Q: What does r²SCAN+rVV10 give for monoclinic Si2O3F2 (Cc, no. 9)?
A: The shear elastic modulus is 14.6 GPa and the Young's modulus is 35.7 GPa.